Relaxed structures from a DFT study of these cases:
- an O vacancy with added H near the interface of amorphous HfO2 on amorphous SiO2
- an O vacancy near the interface of amorphous HfO2 on amorphous SiO2

They can include metastable forms and reference structures, such as a clean host or a free molecule. Learned potentials proposed many of the starting structures, and made any amorphous part.

A periodic cell (HHf40O149Si35, net moment 1 μB), relaxed in r2SCAN:
225
Lattice="11 0 0 0 11 0 0 0 24.3671" pbc="T T T"
O 3.888 5.846 0.026
Si 8.018 2.367 0.141
O 7.015 3.66 0.051
Hf 7.967 7.401 0.143
Hf 3.224 10.747 0.285
O 1.092 3.321 0.603
O 0.788 8.607 0.569
O 7.074 1.216 0.858
Hf 4.293 7.584 0.947
O 9.308 2.829 1.052
Hf 10.518 4.706 1.141
O 8.641 5.772 1.311
O 6.2 8.083 1.26
Hf 10.744 10.215 1.298
O 1.469 0.257 1.395
O 9.01 8.694 1.472
Hf 7.354 10.146 1.55
O 3.906 0.88 1.895
O 3.48 9.323 1.862
O 9.121 0.217 2.043
Hf 2.178 2.164 2.097
O 4.121 3.333 2.369
O 0.493 5.992 2.354
O 3.317 6.746 2.49
Hf 5.628 1.954 2.607
O 7.366 2.958 2.884
O 5.876 10.867 2.89
Hf 7.724 4.953 2.986
O 0.238 1.819 3.1
O 0.154 9.136 3.061
Hf 9.268 1.984 3.152
O 9.733 4.212 3.218
Hf 1.577 7.654 3.307
O 1.781 3.775 3.382
O 5.788 5.47 3.399
O 7.66 9.322 3.418
Hf 3.747 4.971 3.525
Hf 3.656 10.518 3.524
Hf 9.352 8.305 3.656
O 2.551 1.139 3.995
O 8.181 6.66 4.019
Hf 0.269 5.103 4.379
O 2.713 8.863 4.447
O 8.267 0.701 4.475
O 5.376 1.797 4.567
O 2.151 6.086 4.649
O 10.9 7.145 4.633
Hf 6.69 10.272 4.881
Hf 1.107 2.147 5.048
O 7.434 4.445 5.207
O 4.704 10.26 5.153
O 9.893 2.534 5.312
O 3.836 4.033 5.298
Hf 6.538 6.367 5.384
O 6.186 8.325 5.367
O 0.212 0.346 5.613
O 9.243 8.917 5.61
O 4.549 6.378 5.702
O 1.21 4.017 5.832
O 10.023 5.332 6.088
Hf 4.166 8.438 6.123
Hf 4.45 2.369 6.247
Hf 9.202 0.595 6.262
Hf 8.752 3.814 6.51
O 2.445 1.807 6.649
Hf 2.746 5.323 6.614
Hf 9.824 7.277 6.704
O 7.35 10.775 6.758
O 7.786 6.567 7.026
O 2.879 9.869 6.988
Hf 0.957 10.184 7.025
O 4.841 0.714 7.345
O 0.541 8.243 7.329
O 8.369 2.002 7.408
O 5.91 3.023 7.549
O 3.119 7.159 7.525
O 5.054 8.874 7.848
O 10.04 10.552 7.851
O 3.411 3.853 7.998
O 1.178 5.639 7.953
Hf 6.627 1.081 8.212
O 0.109 2.942 8.177
O 8.81 4.379 8.473
Hf 1.948 2.365 8.607
O 1.45 0.251 8.683
O 5.592 5.888 8.701
Hf 3.754 10.6 8.719
O 9.694 6.807 8.821
Hf 1.683 7.437 9.007
Hf 10.775 4.673 9.13
Hf 7.707 6.15 9.118
Hf 5.155 4.001 9.336
Hf 4.825 7.681 9.419
O 5.749 10.679 9.464
O 6.935 7.946 9.623
O 3.124 8.902 9.587
O 8.233 0.656 9.75
O 3.499 1.503 9.653
Hf 10.363 10.61 9.81
O 0.492 8.868 10.046
O 6.069 2.239 10.064
O 7.029 4.506 10.249
O 3.215 6.457 10.186
O 1.445 3.692 10.368
O 0.628 6.147 10.373
Hf 8.112 2.758 10.488
Hf 7.16 9.816 10.56
O 9.13 9.28 10.712
O 10.903 1.104 10.911
O 9.852 3.764 10.862
O 4.045 3.937 11.033
Hf 10.334 7.602 11.179
O 8.542 6.477 11.286
O 5.307 8.633 11.303
Hf 4.267 1.895 11.567
Hf 2.343 5.411 11.63
O 4.076 10.897 11.746
Hf 0.319 2.739 11.884
H 6.167 6.219 12.089
O 8.119 2.217 12.342
O 7.193 10.745 12.26
Si 4.431 9.488 12.38
O 2.417 2.052 12.455
O 1.04 7.046 12.472
Si 7.539 6.448 12.553
O 5.65 1.81 12.997
O 3.125 8.76 13.001
Si 7.116 1.142 13.073
O 0.911 4.408 13.117
O 3.539 5.967 13.156
O 9.852 7.9 13.152
O 5.434 9.574 13.7
O 1.705 10.79 13.712
Si 1.8 1.378 13.84
O 0.309 1.962 13.767
O 7.891 5.57 13.826
Si 0.229 7.383 13.846
Si 6.459 8.474 14.213
Si 2.264 9.386 14.225
Si 4.415 6.001 14.477
O 5.685 7.103 14.536
O 7.63 0.797 14.574
Si 0.19 4.525 14.599
O 9.654 3.958 14.677
O 5.024 4.508 14.667
O 1.018 8.498 14.69
O 0.073 6.124 14.83
O 2.798 1.777 15.034
O 7.6 9.146 15.128
Si 8.356 4.773 15.174
O 3.228 9.567 15.489
Si 8.029 10.679 15.647
O 7.215 3.779 15.755
O 0.898 3.933 15.921
O 3.664 6.373 15.88
Si 5.611 3.779 15.996
O 9.577 10.844 16.107
O 5.039 2.285 16.242
O 8.685 5.858 16.34
Si 3.5 1.843 16.487
O 0.543 1.421 16.84
Si 3.507 9.892 17.024
O 7.242 10.92 17.021
Si 1.084 2.935 17.179
O 3.324 0.463 17.29
O 5.067 4.631 17.279
Si 4.343 6.085 17.337
O 5.056 9.614 17.292
Si 10.249 0.601 17.384
O 2.685 2.908 17.397
O 5.567 7.086 17.652
Si 8.958 5.759 17.936
O 2.607 8.966 17.98
Si 6.321 10.168 18.087
O 9.327 1.71 18.15
O 8.895 4.212 18.349
O 10.32 6.498 18.394
O 3.231 6.386 18.472
O 10.591 10.523 18.547
O 0.337 3.368 18.556
O 7.821 6.43 18.814
O 7.022 8.887 18.783
Si 6.543 7.351 18.907
Si 9.791 3.041 18.961
Si 2.701 7.803 19.1
O 6.023 0.221 19.266
O 1.265 7.56 19.719
Si 10.713 7.196 19.807
Si 9.974 10.183 20.016
O 9.909 8.574 20.12
O 8.502 10.807 20.215
O 5.875 6.97 20.321
O 3.688 8.348 20.28
Si 7.045 0.446 20.498
O 9.586 2.93 20.574
O 7.163 2.031 20.734
O 10.435 6.175 21.046
O 10.925 10.854 21.152
Si 4.676 7.504 21.259
Si 8.287 2.849 21.555
O 3.797 6.279 21.838
O 6.401 10.777 21.798
O 7.694 4.301 21.945
O 5.371 8.431 22.402
O 0.938 7.568 22.549
Si 0.37 0.288 22.638
O 0.888 1.844 22.649
Si 10.581 6.617 22.61
O 5.129 4.211 22.703
O 2.512 4.085 22.827
O 8.547 2.075 22.98
Si 3.796 5.102 22.968
Si 6.082 9.774 22.988
O 1.687 10.269 23.013
Si 6.631 4.619 23.142
O 9.322 7.476 23.099
Si 1.569 8.637 23.542
Si 1.844 2.804 23.57
O 6.721 6.148 23.581
O 10.747 5.399 23.673
O 10.347 10.914 23.802
O 3.148 8.552 23.873
O 7.417 9.431 23.861
O 5.094 10.483 24.049
O 2.944 1.811 24.224

A periodic cell (HHf40O149Si35, charge +1), relaxed in r2SCAN:
225
Lattice="11 0 0 0 11 0 0 0 24.3671" pbc="T T T"
O 7.038 3.732 0.072
Si 7.991 2.41 0.191
Hf 8.064 7.372 0.154
Hf 3.319 10.79 0.222
O 0.798 8.758 0.53
O 1.234 3.294 0.564
O 7.02 1.288 0.924
Hf 4.356 7.64 0.913
O 9.312 2.838 1.078
Hf 10.628 4.64 1.153
O 6.275 8.012 1.25
O 1.647 0.294 1.26
O 9.062 8.749 1.392
Hf 10.827 10.412 1.351
O 8.748 5.856 1.491
Hf 7.276 10.101 1.481
O 4.002 0.908 1.863
O 3.407 9.285 1.898
O 9.028 0.175 1.965
Hf 2.251 2.131 2.064
O 0.682 5.901 2.283
O 4.188 3.397 2.517
O 3.479 6.727 2.484
Hf 5.673 1.973 2.687
O 0.194 1.465 2.9
O 5.848 10.804 2.924
O 7.392 3.037 2.971
O 0.228 9.156 2.98
Hf 9.26 1.91 3.09
O 9.844 4.151 3.23
Hf 7.925 4.991 3.205
Hf 1.67 7.669 3.21
O 7.57 9.153 3.297
O 1.571 3.508 3.41
Hf 9.367 8.297 3.394
Hf 3.739 10.479 3.501
O 5.999 5.516 3.645
Hf 4.023 5.099 3.678
O 2.567 1.036 3.914
O 8.19 0.614 4.346
Hf 0.418 5.026 4.324
O 8.374 6.684 4.329
O 10.951 7.136 4.402
O 2.746 8.791 4.496
O 5.371 1.703 4.624
O 2.222 6.011 4.602
Hf 6.693 10.11 4.838
Hf 1.138 2.011 4.97
O 10.019 2.333 5.158
O 4.705 10.175 5.213
O 3.888 3.906 5.332
O 9.308 9.115 5.292
O 7.674 4.435 5.434
O 6.181 8.181 5.443
O 0.308 0.175 5.61
O 4.505 6.3 5.593
Hf 6.572 6.234 5.686
O 1.282 3.9 5.831
Hf 9.228 0.359 6.045
O 10.208 5.325 6.018
Hf 4.144 8.363 6.122
Hf 9.848 7.325 6.202
Hf 4.463 2.215 6.322
Hf 9.123 3.635 6.548
O 2.442 1.647 6.596
Hf 2.76 5.171 6.603
O 7.333 10.658 6.683
O 8.41 1.847 7.14
O 8.088 6.785 7.071
Hf 0.869 10.076 7.127
O 0.47 8.038 7.165
O 2.809 9.7 7.331
O 4.909 0.568 7.504
O 3.171 7.027 7.485
O 5.932 2.899 7.58
O 9.863 10.302 7.711
O 3.425 3.693 7.949
O 5.109 8.742 7.884
O 0.029 3.033 8.023
O 1.25 5.527 8.074
O 5.83 5.753 8.08
Hf 6.799 1.001 8.181
Hf 1.843 2.234 8.481
O 8.843 4.252 8.454
O 0.956 0.411 8.623
Hf 1.685 7.426 8.848
Hf 7.805 5.995 8.943
Hf 4.035 10.341 8.899
Hf 5.131 3.999 9.232
Hf 10.83 4.616 9.259
Hf 4.924 7.349 9.307
O 9.752 6.447 9.431
O 3.347 1.263 9.484
O 6.134 10.46 9.525
O 8.443 1.073 9.636
O 3.237 8.488 9.697
O 0.439 8.915 9.666
Hf 10.166 10.762 9.674
O 6.957 7.587 9.761
O 3.807 5.787 9.945
O 5.976 2.178 10.037
O 6.907 4.583 10.19
O 1.394 3.535 10.294
Hf 7.982 2.836 10.597
O 1.086 6.291 10.564
O 9.093 9.286 10.609
Hf 7.093 9.376 10.842
O 9.827 3.669 10.91
O 4.009 3.626 11.005
Hf 10.394 7.681 10.992
O 10.895 0.904 11.057
O 3.962 10.557 11.213
O 5.266 8.319 11.33
Hf 4.213 1.656 11.351
Hf 2.588 5.044 11.429
Hf 0.274 2.588 11.89
O 8.872 6.922 12.108
Si 4.261 9.292 12.155
O 2.383 1.834 12.305
O 7.289 10.71 12.253
O 7.884 2.26 12.438
O 0.349 8.007 12.681
O 5.426 1.514 12.882
O 2.987 8.631 12.941
O 0.996 4.317 12.987
O 3.427 5.869 13.026
Si 6.965 1.066 13.064
H 7.3 8.31 13.373
O 5.134 9.785 13.461
Si 8.337 7.288 13.58
O 0.332 1.782 13.743
Si 1.879 1.391 13.803
O 2.145 10.827 14.057
Si 0.081 7.666 14.223
O 9.602 4.179 14.25
Si 2.406 9.294 14.291
Si 0.202 4.577 14.416
Si 4.255 5.999 14.385
O 7.723 6 14.354
O 5.248 7.328 14.412
O 9.507 7.968 14.518
O 7.311 0.852 14.634
O 5.058 4.611 14.612
O 0.384 6.158 14.667
O 2.789 2.206 14.841
Si 5.352 8.886 14.769
O 1.183 8.585 15.027
Si 8.402 4.785 15.185
O 3.733 9.233 15.491
O 6.632 9.453 15.569
O 0.68 3.85 15.779
O 7.21 3.808 15.75
O 3.411 6.251 15.77
Si 7.479 10.88 15.88
Si 5.598 3.905 15.976
Si 3.356 1.99 16.329
O 4.904 2.46 16.282
O 9.041 10.854 16.34
O 9.191 5.354 16.473
O 3.069 0.434 16.709
O 0.186 1.409 16.825
Si 0.815 2.91 17.081
Si 3.408 9.925 17.052
O 6.734 0.414 17.21
O 5.077 4.832 17.227
Si 4.165 6.178 17.215
O 2.42 2.816 17.357
O 5.223 7.412 17.408
Si 9.898 0.653 17.485
O 2.38 8.967 17.805
O 4.72 9.919 17.89
Si 8.887 5.729 18.003
O 7.536 6.562 18.073
O 9.072 1.833 18.263
Si 6.148 10.438 18.339
O 0.097 3.479 18.424
O 3.069 6.424 18.379
Si 6.402 7.555 18.541
O 6.994 9.069 18.541
O 10.1 6.622 18.551
O 10.311 10.594 18.641
O 8.662 4.381 18.855
Si 2.571 7.851 19.008
Si 9.644 3.126 19.077
O 5.926 0.249 19.683
O 1.163 7.673 19.694
Si 10.633 7.272 19.918
O 5.87 7.139 20.013
O 3.613 8.395 20.134
Si 9.864 10.236 20.165
O 9.84 8.63 20.311
O 8.39 10.795 20.511
O 9.69 2.882 20.69
Si 7.014 0.574 20.815
O 7.208 2.161 20.831
O 10.499 6.182 21.11
Si 4.708 7.605 21.053
O 10.913 10.94 21.177
Si 8.382 2.909 21.655
O 3.937 6.34 21.696
O 7.851 4.385 22.023
O 6.353 0.088 22.193
O 5.409 8.593 22.154
Si 0.445 0.377 22.633
O 1.013 1.913 22.588
O 5.222 4.281 22.639
O 1.06 7.535 22.6
Si 10.695 6.598 22.67
O 2.618 4.155 22.776
Si 3.895 5.193 22.865
O 1.746 10.321 22.939
Si 6.137 9.749 23.038
O 8.559 2.088 23.056
Si 6.703 4.68 23.145
O 9.451 7.462 23.161
Si 2 2.839 23.503
Si 1.609 8.713 23.528
O 6.777 6.215 23.551
O 10.818 5.352 23.704
O 10.457 0.078 23.844
O 3.202 8.651 23.844
O 7.513 9.333 23.782
O 3.127 1.82 24.084
O 3.954 5.969 24.274
O 5.272 10.201 24.355

A periodic cell (HHf40O149Si35, net moment 1 μB), relaxed in r2SCAN:
225
Lattice="11 0 0 0 11 0 0 0 24.3671" pbc="T T T"
O 7.045 3.633 0.107
Si 8.055 2.346 0.191
Hf 8.009 7.359 0.151
Hf 3.255 10.738 0.303
O 0.826 8.595 0.516
O 1.149 3.288 0.569
O 7.116 1.189 0.92
Hf 4.324 7.576 0.95
O 9.355 2.8 1.087
Hf 10.598 4.677 1.136
Hf 10.808 10.199 1.247
O 6.237 8.058 1.266
O 1.507 0.268 1.367
O 8.703 5.753 1.354
O 9.05 8.672 1.448
Hf 7.354 10.087 1.541
O 3.948 0.855 1.911
O 3.42 9.277 1.899
O 9.19 0.165 2.03
Hf 2.264 2.193 2.102
O 0.543 6.001 2.317
O 4.28 3.295 2.414
O 3.4 6.715 2.512
Hf 5.709 1.895 2.664
O 5.845 10.764 2.897
O 7.444 2.919 2.952
Hf 7.836 4.915 3.046
O 0.222 9.103 3.013
O 0.347 1.85 3.121
Hf 9.328 1.915 3.142
O 1.95 3.914 3.189
O 9.822 4.162 3.227
Hf 1.648 7.638 3.301
O 7.648 9.23 3.383
O 5.912 5.431 3.459
Hf 9.385 8.273 3.54
Hf 3.685 10.483 3.543
Hf 3.832 4.942 3.562
O 2.598 1.117 3.993
O 8.255 6.634 4.099
Hf 0.385 5.026 4.319
O 8.255 0.596 4.395
O 2.749 8.818 4.512
O 5.45 1.665 4.621
O 10.903 7.091 4.557
O 2.181 6.054 4.674
Hf 6.663 10.2 4.859
Hf 1.105 1.918 5.122
O 9.979 2.316 5.244
O 4.671 10.243 5.24
O 3.943 3.915 5.314
O 7.576 4.409 5.304
Hf 6.552 6.291 5.399
O 6.152 8.26 5.371
O 9.32 8.972 5.472
O 4.533 6.333 5.594
O 1.313 3.854 5.705
O 0.318 0.131 5.774
Hf 9.23 0.334 6.147
O 10.159 5.247 6.061
Hf 4.161 8.403 6.16
Hf 4.489 2.21 6.303
Hf 8.948 3.646 6.5
Hf 9.883 7.238 6.464
Hf 2.813 5.202 6.573
O 2.494 1.662 6.673
O 7.324 10.649 6.718
O 7.917 6.656 6.973
O 8.402 1.83 7.197
O 0.588 8.002 7.199
O 2.845 9.793 7.315
Hf 0.877 10.017 7.335
O 4.931 0.605 7.527
O 3.207 7.044 7.489
O 5.978 2.906 7.559
O 9.841 10.322 7.834
O 3.464 3.72 7.948
O 5.119 8.759 7.921
O 0.077 2.998 8.002
O 1.296 5.485 7.979
Hf 6.802 0.995 8.236
O 5.686 5.759 8.341
O 8.795 4.245 8.445
Hf 1.878 2.256 8.553
O 0.988 0.43 8.779
Hf 7.725 6.023 8.932
O 9.766 6.596 8.932
Hf 1.778 7.329 8.923
Hf 4.035 10.403 8.945
Hf 10.816 4.625 9.136
Hf 5.164 3.935 9.208
Hf 4.877 7.424 9.387
O 3.415 1.328 9.555
O 0.464 8.9 9.595
O 6.111 10.477 9.568
O 8.471 1.084 9.672
O 3.201 8.643 9.668
O 6.932 7.633 9.787
Hf 10.145 10.814 9.792
O 6.02 2.183 10.046
O 3.42 6.1 10
O 6.927 4.583 10.208
O 1.399 3.536 10.283
O 0.86 6.148 10.447
Hf 8.032 2.895 10.578
O 9.069 9.289 10.658
O 9.86 3.747 10.848
Hf 10.336 7.626 10.775
Hf 7.045 9.403 10.928
O 4.027 3.749 10.96
O 10.852 0.946 11.2
Hf 4.222 1.738 11.445
O 5.177 8.403 11.37
O 3.982 10.664 11.374
Hf 2.531 5.083 11.472
O 8.845 6.568 11.668
Hf 0.265 2.685 11.905
O 7.303 10.82 12.226
Si 4.243 9.373 12.324
O 2.401 2.014 12.373
O 7.965 2.363 12.427
O 0.345 7.771 12.439
H 7.222 8.025 12.769
O 5.507 1.649 12.918
O 0.975 4.43 13.005
O 3.458 5.902 13.024
O 2.927 8.738 13.046
Si 7.048 1.174 13.07
Si 8.25 7.007 13.104
O 5.197 9.787 13.584
O 0.335 1.995 13.801
Si 1.857 1.509 13.857
O 7.649 5.775 13.956
Si 10.955 7.626 13.986
O 9.338 7.775 14.035
O 1.997 10.935 13.959
Si 4.364 6.067 14.344
O 5.45 7.3 14.256
Si 2.189 9.407 14.345
O 9.643 4.212 14.381
Si 0.228 4.649 14.475
O 7.505 0.94 14.595
O 5.05 4.61 14.603
O 0.362 6.242 14.695
O 0.765 8.786 14.756
Si 5.713 8.836 14.827
O 2.812 2.195 14.94
Si 8.334 4.853 15.107
O 7.28 9.327 15.117
O 7.219 3.843 15.733
O 3.135 9.3 15.654
Si 7.748 10.796 15.691
O 3.585 6.395 15.754
O 0.744 3.986 15.861
Si 5.606 3.909 15.96
O 9.274 10.904 16.242
O 4.989 2.44 16.275
O 8.864 5.757 16.346
Si 3.435 2.023 16.417
O 0.355 1.486 16.81
O 6.806 0.14 16.958
O 3.17 0.544 16.977
Si 0.942 2.994 17.122
Si 3.297 9.959 17.12
O 5.053 4.792 17.224
Si 4.324 6.25 17.196
Si 10.081 0.668 17.423
O 2.542 2.963 17.391
O 5.59 7.247 17.401
O 4.732 9.722 17.773
Si 8.951 5.768 17.953
O 2.303 9.188 18.134
O 9.199 1.776 18.238
Si 6.153 10.329 18.166
O 3.266 6.647 18.349
O 10.321 6.468 18.433
O 0.213 3.458 18.498
O 8.75 4.289 18.552
O 7.799 6.603 18.642
O 7.029 9.046 18.619
O 10.494 10.586 18.556
Si 6.519 7.515 18.702
Si 9.713 3.104 19.023
Si 2.626 7.935 19.124
O 6.021 0.311 19.422
Si 10.704 7.174 19.835
O 1.268 7.46 19.777
Si 9.964 10.187 20.038
O 5.803 7.132 20.097
O 9.932 8.576 20.122
O 3.591 8.431 20.345
O 8.495 10.781 20.35
Si 7.072 0.493 20.622
O 9.654 2.948 20.648
O 7.228 2.079 20.809
O 10.407 6.159 21.072
O 10.979 10.847 21.127
Si 4.683 7.562 21.177
Si 8.362 2.871 21.631
O 3.914 6.268 21.775
O 6.403 10.888 21.947
O 7.776 4.321 22.035
O 5.436 8.452 22.32
O 0.996 7.525 22.535
Si 0.437 0.281 22.605
O 0.977 1.827 22.615
Si 10.624 6.594 22.622
O 5.18 4.191 22.725
O 2.576 4.082 22.802
Si 3.856 5.113 22.93
O 8.6 2.065 23.039
Si 6.121 9.751 23.022
O 1.748 10.254 22.981
O 9.379 7.458 23.134
Si 6.669 4.596 23.198
Si 1.923 2.789 23.545
Si 1.627 8.62 23.502
O 6.732 6.128 23.631
O 10.793 5.368 23.674
O 10.407 10.917 23.766
O 3.203 8.55 23.86
O 7.474 9.378 23.854
O 3.028 1.799 24.207
O 5.168 10.36 24.187
O 3.909 5.873 24.351

A periodic cell (HHf40O149Si35, charge -1), relaxed in r2SCAN:
225
Lattice="11 0 0 0 11 0 0 0 24.3671" pbc="T T T"
O 3.885 5.855 0.014
Si 8.021 2.365 0.143
O 7.018 3.66 0.056
Hf 7.983 7.388 0.151
Hf 3.225 10.736 0.29
O 0.783 8.605 0.548
O 1.111 3.306 0.59
O 7.077 1.208 0.849
Hf 4.298 7.582 0.953
O 9.315 2.817 1.05
Hf 10.53 4.691 1.133
O 8.654 5.755 1.307
O 6.208 8.07 1.265
Hf 10.743 10.21 1.288
O 1.471 0.254 1.368
O 9.019 8.687 1.468
Hf 7.343 10.132 1.546
O 3.905 0.864 1.896
O 3.453 9.305 1.872
O 9.118 0.203 2.034
Hf 2.183 2.154 2.099
O 0.51 5.977 2.329
O 4.127 3.317 2.367
O 3.332 6.734 2.49
Hf 5.629 1.941 2.621
O 7.372 2.942 2.883
O 5.87 10.852 2.889
Hf 7.735 4.941 2.994
O 0.165 9.138 3.044
O 0.244 1.799 3.086
Hf 9.272 1.966 3.152
O 9.745 4.196 3.208
Hf 1.589 7.653 3.304
O 1.788 3.765 3.364
O 5.796 5.449 3.39
O 7.656 9.307 3.405
Hf 3.754 4.955 3.533
Hf 3.655 10.502 3.536
Hf 9.361 8.308 3.654
O 2.545 1.119 3.986
O 8.19 6.659 4.009
Hf 0.28 5.098 4.361
O 8.265 0.681 4.467
O 2.708 8.854 4.457
O 5.371 1.78 4.574
O 2.161 6.071 4.637
O 10.915 7.144 4.598
Hf 6.686 10.251 4.878
Hf 1.101 2.123 5.052
O 7.452 4.437 5.2
O 4.701 10.248 5.164
O 9.907 2.496 5.289
O 3.838 4.004 5.293
Hf 6.542 6.359 5.386
O 6.174 8.31 5.35
O 0.222 0.316 5.619
O 9.247 8.933 5.594
O 4.556 6.352 5.71
O 1.206 4.001 5.813
O 10.018 5.33 6.039
Hf 4.164 8.416 6.154
Hf 9.205 0.545 6.257
Hf 4.444 2.344 6.269
Hf 8.778 3.78 6.491
O 2.438 1.78 6.638
Hf 2.741 5.3 6.617
Hf 9.815 7.262 6.698
O 7.346 10.74 6.753
O 7.771 6.593 7.009
O 2.893 9.861 7.015
Hf 0.969 10.171 7.049
O 0.543 8.23 7.307
O 4.84 0.684 7.366
O 8.372 1.968 7.383
O 3.074 7.14 7.495
O 5.916 2.983 7.552
O 5.049 8.809 7.877
O 10.041 10.53 7.859
O 3.418 3.82 7.974
O 1.171 5.599 7.952
O 0.104 2.921 8.141
Hf 6.638 1.042 8.22
O 8.838 4.402 8.402
Hf 1.94 2.343 8.604
O 1.449 0.241 8.705
O 5.589 5.857 8.719
O 9.696 6.81 8.75
Hf 3.765 10.57 8.764
Hf 1.647 7.409 9.013
Hf 10.765 4.639 9.13
Hf 7.723 6.135 9.113
Hf 5.166 3.962 9.332
Hf 4.816 7.634 9.473
O 5.78 10.627 9.461
O 3.505 1.499 9.63
O 6.922 7.908 9.649
O 3.101 8.861 9.584
O 8.246 0.643 9.756
Hf 10.329 10.562 9.831
O 0.449 8.825 10.043
O 6.052 2.181 10.082
O 7.069 4.414 10.165
O 3.184 6.425 10.17
O 1.435 3.64 10.35
O 0.594 6.115 10.376
Hf 8.099 2.656 10.534
Hf 7.117 9.75 10.639
O 9.088 9.242 10.732
O 9.843 3.664 10.82
O 10.882 1.03 10.961
O 4.042 3.91 11.015
O 8.602 6.329 11.222
Hf 10.28 7.56 11.23
O 5.273 8.648 11.317
Hf 4.24 1.891 11.561
Hf 2.321 5.411 11.651
O 4.026 10.884 11.669
Hf 0.318 2.696 11.876
Si 7.297 6.007 12.288
O 7.168 10.827 12.255
O 8.047 2.278 12.416
Si 4.407 9.52 12.395
O 2.391 2.016 12.456
O 1.061 7.001 12.476
O 5.57 1.818 13.03
H 7.361 8.21 12.97
O 3.109 8.778 13.015
Si 7.048 1.181 13.124
O 0.894 4.376 13.102
O 3.525 5.983 13.129
O 9.945 7.993 13.162
O 7.962 5.589 13.738
O 5.38 9.679 13.706
O 0.286 1.943 13.77
O 1.691 10.779 13.785
Si 1.777 1.369 13.857
Si 0.273 7.382 13.853
Si 6.484 8.57 14.117
Si 2.287 9.38 14.273
Si 4.457 6.087 14.418
O 5.676 7.195 14.451
O 7.551 0.856 14.625
Si 0.17 4.511 14.585
O 5.04 4.579 14.63
O 9.646 3.939 14.685
O 1.085 8.443 14.744
O 0.065 6.109 14.81
O 2.772 1.813 15.037
Si 8.348 4.809 15.103
O 7.477 9.233 15.23
O 3.255 9.583 15.531
O 7.208 3.825 15.725
Si 7.928 10.736 15.709
O 3.678 6.434 15.825
O 0.89 3.929 15.909
Si 5.606 3.842 15.956
O 5.024 2.349 16.21
O 9.488 10.895 16.152
O 8.686 5.873 16.302
Si 3.496 1.894 16.476
O 0.513 1.432 16.865
O 7.149 0.042 17.086
Si 3.485 9.938 17.065
Si 1.069 2.949 17.177
O 5.051 4.682 17.244
O 3.335 0.517 17.287
Si 4.353 6.151 17.275
Si 10.208 0.626 17.408
O 2.668 2.936 17.402
O 5.002 9.624 17.432
O 5.599 7.123 17.596
Si 8.952 5.778 17.893
O 2.534 9.048 18.013
Si 6.297 10.208 18.144
O 9.313 1.733 18.207
O 8.887 4.239 18.343
O 3.247 6.466 18.417
O 10.316 6.51 18.374
O 0.331 3.402 18.554
O 10.549 10.528 18.555
O 7.827 6.456 18.788
O 7.061 8.919 18.76
Si 6.556 7.387 18.859
Si 9.788 3.083 18.971
Si 2.682 7.845 19.085
O 5.995 0.202 19.374
O 1.261 7.541 19.715
Si 10.705 7.191 19.793
Si 9.962 10.179 20.029
O 9.91 8.57 20.129
O 5.864 7.01 20.268
O 3.661 8.372 20.282
O 8.492 10.796 20.282
Si 7.05 0.467 20.563
O 9.603 2.986 20.589
O 7.19 2.059 20.734
O 10.433 6.167 21.033
O 10.937 10.852 21.144
Si 4.678 7.528 21.228
Si 8.305 2.88 21.564
O 3.827 6.288 21.824
O 6.411 10.87 21.904
O 7.703 4.326 21.96
O 5.385 8.467 22.356
O 0.949 7.549 22.54
Si 0.383 0.285 22.629
O 0.909 1.838 22.636
Si 10.589 6.599 22.599
O 5.137 4.213 22.704
O 2.528 4.084 22.816
O 8.56 2.093 22.981
Si 3.806 5.111 22.955
Si 6.096 9.775 23.013
O 1.697 10.259 22.999
O 9.332 7.454 23.099
Si 6.634 4.626 23.154
Si 1.575 8.627 23.529
Si 1.868 2.795 23.559
O 6.71 6.155 23.594
O 10.757 5.377 23.657
O 10.355 10.917 23.789
O 3.155 8.546 23.867
O 7.439 9.406 23.858
O 5.122 10.421 24.129
O 2.971 1.795 24.199
